## B3N2P (100) (I-4m2, tetragonal), 6.9 Å film
PBEsol+D3(BJ) results
work function: 4.66 eV